* amorphous SiO<sub>2</sub> network, one Cl2 molecule: r2SCAN on r2SCAN+rVV10 geometries (remark: not checked against measurements; a learned potential made the glass) median E<sub>a</sub> for permeation (highest transition state on the easiest route through the glass vs. the free gas, n = 5 cells) 1.70 eV, diffusion energy barrier ΔE<sub>diff</sub> (top of the easiest pathway through the glass, with the lowest-energy site as zero), median value for 5 cells 1.88 eV
* gaseous WCl4(AsH3), name: (arsine)tetrachlorotungsten: ωB97M-V//ωB97X-D3(BJ) (remark: not checked against measurements) adiabatic ionization energy (AIE) 7.88 eV
* monoclinic P21/c ZrO<sub>2</sub> doped with 37.5% Ti on the cation sites, relaxed lattice parameters and positions (zero stress), one Zr<sub>20</sub>Ti<sub>12</sub>O<sub>64</sub> SQS, no configurational averaging: r2SCAN+rVV10 mean BEC of Ti 5.21 e, mean BEC of Zr 5.44 e, mean BEC of O -2.68 e
* dissociation of adsorbed HCl into adsorbed Cl and H on Rh(111) with 7.9 preadsorbed CO per nm², A = 1.01 nm²: harmonic transition-state theory on rev-vdW-DF2 (remark: this method missed its lab check on clean surfaces' barriers; any barrier to entering the layer is left out) log10 γ (reaction probability per gas-phase collision with the surface, no blocking by the layer, 300 °C) -1.3
* free pair of neutral beryllium and arsenic atoms, lowest state found, impact parameter b = 0, vs. E<sub>cm</sub>: scalar-relativistic MP2 (remark: not checked against measurements) apsis of the collision at 1000 eV 0.3123 Å, apsis of the collision at 3000 eV 0.1878 Å
* tantalum cluster containing 6 atoms, supported on tungsten(110), lowest-energy isomer identified, without surface reaction: PBEsol (remark: the same calculation in r2SCAN+rVV10 missed its lab check) cluster binding energy per atom vs. separated adatoms on the surface (positive = bound) 0.68 eV, detachment energy of one atom to an isolated adatom 1.12 eV, per-atom energy with the bulk metal as zero 0.31 eV, average energy per atom needed to remove all atoms of the cluster from the surface to vacuum as free atoms 8.62 eV, splitting energy into 4-atom + 2-atom adsorbed clusters 1.25 eV, splitting energy into 3-atom + 3-atom adsorbed clusters 1.35 eV
* 2H-molybdenum diselenide, aluminum in an interstitial position: r2SCAN+rVV10 (remark: the spin is unsure; a lower state may be missing) number of unpaired electrons in the +2 charge state 1, number of unpaired electrons in the +1 charge state 0.0, local magnetic moment on the Al atom in charge state +2, within its PAW sphere 0.10 μB
* free pair of neutral nitrogen and lutetium atoms, lowest-energy electronic solution found, vs. two non-interacting atoms: scalar-relativistic MP2 (remark: not checked against measurements) two-body interaction energy at 0.6 Å separation 406.9 eV, two-body interaction energy at 0.7 Å separation 228.0 eV, two-body interaction energy at 0.8 Å separation 127.3 eV, two-body interaction energy at 0.9 Å separation 71.03 eV, two-body interaction energy at 1.3 Å separation 4.813 eV, two-body interaction energy at 1.5 Å separation -1.940 eV
* cubic Mo (molybdenum) in Im-3m, random distribution of interstitial oxygen, N<sub>defects</sub>/N<sub>sites</sub> = 3.0/100, static ions, directional average: PBEsol + Kubo-Greenwood (remark: not checked against measurements) residual resistivity ρ<sub>0</sub> 21.9 uOhm cm, ρ<sub>res</sub>/c (c = defect concentration) 7.3 μΩ cm per % of sites
* free pair of neutral tellurium and lanthanum atoms, lowest-lying electronic state obtained: scalar-relativistic r2SCAN HOMO level at 0.35 Å separation -3.88 eV, HOMO level at 0.4 Å separation -3.24 eV, HOMO level at 0.45 Å separation -4.30 eV, HOMO level at 0.5 Å separation -6.49 eV, HOMO level at 0.6 Å separation -5.81 eV, HOMO level at 0.7 Å separation -4.68 eV
* cubic Mo<sub>3</sub>Si (trimolybdenum silicide) in Pm-3n, randomly distributed Mo vacancies, 12.0 defects per 100 lattice sites, i.e. 16% of the Mo sublattice: PBEsol DOS at E<sub>F</sub> 0.62 states/(eV atom)
* Si (silicon), complex formed by a substitutional boron impurity and a substitutional sulfur impurity, charge 0, spin 1/2, about C3v symmetry, nucleus: S with 3 Si at 2.32 to 2.33 Å, part of the defect, 3.06 Å from the atom with the most spin: HSE06 (remark: probably depends on the cell's size; the isotropic part lacks core polarization) ³³S principal hyperfine coupling constant of smallest magnitude 143 MHz, principal component of A(³³S) with the second-largest magnitude 145 MHz, sulfur-33 hyperfine interaction principal value of greatest magnitude 145 MHz
* Hf<sub>0.5</sub>Zr<sub>0.5</sub>O<sub>2</sub> (polar orthorhombic Pca2₁) doped with Dy on 12.5% of the cation sublattice and charge-balanced by vacancies on 3.12% of O sites, cell relaxed to zero stress, single Hf<sub>14</sub>Zr<sub>14</sub>Dy<sub>4</sub>O<sub>62</sub> SQS, lowest-energy polarization inversion path found with no imposed uniformity, 32 f.u.: r2SCAN+rVV10 (remark: not checked against measurements) ferroelectric switching barrier 65.6 meV per formula unit
* clean amorphous InGaZnO<sub>4</sub> surface, surface In atom (bonded to 3 O, and to F of the adsorbate; 0.7 Å below the adsorbate-free surface's top heavy atom) beside reacted NF3 (split into NO (with O from the slab, on O), F (on In and Zn) and 2 × F (on Ga)), adsorption density 0.86 nm⁻²: PBEsol ΔSCF on r2SCAN+rVV10 geometries (remark: its lab check passed, but had no case like this; one small patch, and a learned potential made the glass; other products may be lower) ΔBE(In 3d5/2) vs. the substrate peak 0.85 eV
* adsorbed CH<sub>2</sub>CHCHO on Ni(111): r2SCAN+rVV10//rev-vdW-DF2 (remark: the same calculation in rev-vdW-DF2 missed its lab check) E<sub>ad</sub> (negative = bound) -2.25 eV, formation energy relative to CH<sub>4</sub>(g), H<sub>2</sub>O(g) and H<sub>2</sub>(g) 2.90 eV
* 4H-silicon carbide, calcium incorporated on the silicon sublattice, lattice site of multiplicity 2 and Wyckoff letter a, bonded to 4 C, bond lengths averaging 1.88 Å: DD-RSH-CAM (0/+) CTL above the VBM 0.75 eV, (0/+) CTL below the CBM 2.58 eV, (-/0) CTL above the VBM 1.18 eV, (-/0) CTL below the CBM 2.16 eV, (2-/-) CTL above the VBM 1.74 eV, (2-/-) CTL below the CBM 1.59 eV
* alpha-alumina, ruthenium in an interstitial position: DD-RSH-CAM (remark: this charge state isn't settled) closest ruthenium–oxygen distance, charge state -2 2.01 Å, closest ruthenium–oxygen distance, charge state -4 2.15 Å
* clean InN(0001) with a 2×2 In-adatom reconstruction, reaction H2O(g) → OH* + H* (dissociative adsorption; OH goes to the In rest atom and H to the In adatom) at an adatom and the nearest rest atom (bare In and bare In), surface supercell of 1.30 nm²: r2SCAN+rVV10 transition-state interatomic distance of the O–In bond made in the reaction 2.12 Å, transition-state interatomic distance of the H–In bond made in the reaction 2.19 Å, R(O-H) in the transition-state geometry, bond broken 1.53 Å, lower limit of the transition-state imaginary frequency 1117 cm⁻¹
* NH<sub>2</sub>/NH-terminated β-Si<sub>3</sub>N<sub>4</sub>(0001) with 6.0 NH<sub>2</sub> nm⁻² and 6.0 NH nm⁻², C atom (bonded to 2 H, C and Al; one of 3 alike) of intact adsorbed AlEt3, adsorption density 0.67 nm⁻²: r2SCAN+rVV10 d_C-H 1.10 Å, C–C bond length 1.54 Å, d_C-Al 1.99 Å, height along the surface normal, measured from the adsorbate-free slab's topmost heavy atom 2.6 Å
* gas-phase dissociative ionization e⁻ + Cu(thd) → Cu⁺ + thd + 2 e⁻, thd: 2,2,6,6-tetramethyl-3,5-heptanedionato: ωB97M-V//ωB97X-D3(BJ) (remark: not checked against measurements) thermochemical threshold at 0 K 11.16 eV
* adsorbed CH<sub>3</sub>CH<sub>2</sub>CH on Al-terminated Al<sub>3</sub>Ti(110): optB88-vdW//rev-vdW-DF2 (remark: the same calculation in rev-vdW-DF2 missed its lab check) formation energy referenced to gas-phase CH<sub>4</sub> and H<sub>2</sub> 2.03 eV
* wurtzite GaN doped with 16.7% Sc on the cation sites, (0001) thin film, -3% epitaxial strain, one Ga<sub>40</sub>Sc<sub>8</sub>N<sub>48</sub> SQS supercell, lowest unconstrained path found for ferroelectric switching of 48 f.u.: r2SCAN+rVV10 (remark: not checked against measurements) ferroelectric switching barrier 116.5 meV per formula unit
* Ruddlesden-Popper form of Ba<sub>3</sub>Ti<sub>2</sub>O<sub>7</sub>, (001) film at +2% biaxial strain, space group Fmm2, the ideal Ruddlesden-Popper cell's axes a ≤ b: LDA (remark: the same calculation in PBEsol on the r2SCAN+rVV10 structure missed its lab check) high-frequency dielectric constant along a 5.34, electronic dielectric constant ε<sub>∞</sub> along b 5.34, ε^∞_cc 5.43
* cubic Ir (iridium) in Fm-3m, freestanding NW (wire axis ∥ [110], D = 0.82 nm), 10 atoms per unit cell: RPBE on rescaled r2SCAN geometries (remark: not checked against measurements) per-atom excess energy E<sub>exc</sub> vs. bulk (0 K) 1.184 eV per atom, excess energy per unit nominal surface area at 0 K 2.66 J/m²